Simulation summary

According to r2SCAN, a Mo atom occupying an In lattice site (Mo_{In}) in thortveitite-type indium digermanate [C2/m, no. 12] (1 of 6 replaced) has a total spin magnetic moment of the cell of 3 μ_B and a largest local magnetic moment (spin contribution) of 1.939 μ_B. According to r2SCAN, a neutral Pb-on-Br antisite (Pb_{Br}) (next to 3 Pb) in a sheet of CaPb2Br6 (calculated in a cell of 27 atoms) has a total spin magnetic moment of the cell of 1 μ_B and a largest local magnetic moment (spin contribution) of 0.349 μ_B. At the r2SCAN level, an In atom occupying a Mg lattice site (In_{Mg}) in orthorhombic magnesium metasilicate perovskite (1 of 8 replaced) shows a total spin magnetic moment of the cell of 1 μ_B and a largest local magnetic moment (spin contribution) of 0.280 μ_B. At the WC level, the neutral K self-interstitial (K_{i}) in KTiPSe5 [P-1, no. 2] (calculated in a cell of 32 atoms) shows a total spin magnetic moment of the cell of 1 μ_B and a largest local magnetic moment (spin contribution) of 0.433 μ_B. According to PBEsol, C substituting for N (site 2 of 3) in Ca2MoN3 [P-1] (1 in 18) has a total spin magnetic moment of the cell of 1 μ_B and a largest local magnetic moment (spin contribution) of 0.148 μ_B. At the DD-RSH-CAM level, a neutral Zn-on-Sn antisite (Zn_{Sn}) in Cu2ZnSnO4 [C2/m, no. 12] (calculated in a cell of 32 atoms) shows a total spin magnetic moment of the cell of 2 μ_B and a largest local magnetic moment (spin contribution) of 0.716 μ_B. At the SCAN level, a Te atom occupying a Bi lattice site (Te_{Bi}) in hexagonal tripotassium bismuthide [P6_3/mmc, no. 194] (1 of 6 replaced) (remark: doubtful) shows a total spin magnetic moment of the cell of 0.499 μ_B and a largest local magnetic moment (spin contribution) of 0.028 μ_B. According to HSE06, a Sb atom occupying a Te lattice site (Sb_{Te}) in Ba2OTe [P4/nmm, no. 129] (25% Sb doping) has a total spin magnetic moment of the cell of 1 μ_B. According to Hartree-Fock, a neutral H interstitial in InMnGaF6 [P312] (27-atom cell) has a total spin magnetic moment of the cell of 14 μ_B and a largest local magnetic moment (spin contribution) of 4.580 μ_B. At the r2SCAN level, a Mg atom occupying a Mn lattice site (Mg_{Mn}) in CaMnF5 [C2/c, no. 15] (1 of 4 replaced) (remark: not the ground state) shows a total spin magnetic moment of the cell of 11 μ_B and a largest local magnetic moment (spin contribution) of 3.190 μ_B. According to PBEsol, a Zr atom occupying an Y lattice site (Zr_{Y}) in LaYO3 (lanthanum yttriate) [R-3, no. 148] (1 of 6 replaced) has a total spin magnetic moment of the cell of 0.955 μ_B and a largest local magnetic moment (spin contribution) of 0.074 μ_B. At the r²SCAN+D3(BJ)-ATM level, a neutral Y-site vacancy (V_{Y}) (site 1 of 2) in Y3Sc2AlN6 [C2/m, no. 12] (calculated in a cell of 36 atoms) (remark: doubtful: the moment doesn't fit the electron count, so bands are partly filled on this k-mesh) shows a total spin magnetic moment of the cell of 1.602 μ_B and a largest local magnetic moment (spin contribution) of 0.313 μ_B. At the PBEsol level, a Sn atom occupying a P lattice site (Sn_{P}) in chalcopyrite magnesium germanium diphosphide (1 of 16 replaced) shows a total spin magnetic moment of the cell of 1 μ_B and a largest local magnetic moment (spin contribution) of 0.208 μ_B. According to r2SCAN, an O atom occupying a F lattice site (O_{F}) (3-fold site) in orthorhombic perovskite potassium trifluoromanganate [Pnma, no. 62] (8.33% O doping) (remark: not the ground state) has a total spin magnetic moment of the cell of 19 μ_B and a largest local magnetic moment (spin contribution) of 4.359 μ_B. According to PBEsol, Au substituting for Ga in chalcopyrite AgGaSe2 [I-42d] (1 in 8) (remark: doubtful) has a total spin magnetic moment of the cell of 0.348 μ_B and a largest local magnetic moment (spin contribution) of 0.033 μ_B. At the GAM level, Ag substituting for Ni in Rh3Ni [Pm-3m] (1 in 8) (remark: doubtful) shows a total spin magnetic moment of the cell of 20.88 μ_B.